Computed values

r²SCAN+rVV10 run on Cl adatom on free-standing monolayer 2H-WSe2 (remark: such values missed their lab check) finished: transition level above valence band (+1/0) = -0.26 eV, transition level below conduction band (+1/0) = 1.96 eV, transition level relative to the vacuum level (+1/0) = -5.61 eV, transition level above valence band (0/-1) = 0.62 eV, transition level below conduction band (0/-1) = 1.08 eV, transition level relative to the vacuum level (0/-1) = -4.72 eV
ωB97M-V//r²SCAN+rVV10 run on SiH3(NMe2) adsorbed on Ge(100)-(2×1), with one Cl on each dimer atom, coverage 0.78 per nm², reacted: split into SiC2H8NCl (with Cl from the surface, unbound) and H (on Ge), 1 Si-H bond opened (remark: not checked against measurements; other products may be lower) finished: reactive adsorption energy from the gas (negative if exothermic) = -1.01 eV